r2SCAN+rVV10 run on SrZr2N3 (No. 164) finished: polarization-dependent reflectance difference (1064 nm) = 0 points
r2SCAN+rVV10 run on Si3C4 (No. 55) finished: polarization-dependent reflectance difference (1064 nm) = 50 points
r2SCAN+rVV10 run on SiC9 (No. 58) finished: polarization-dependent reflectance difference (1064 nm) = 62 points
r2SCAN+rVV10 run on AgCuZnAlS4 (No. 82), wavelength: 1064, thickness: 10 finished: polarization-dependent reflectance difference (1064 nm) = 40 points
r2SCAN+rVV10 run on K3SnBi2 (Cmcm), wavelength: 1064, thickness: 10 finished: polarization-dependent reflectance difference (1064 nm) = 80 points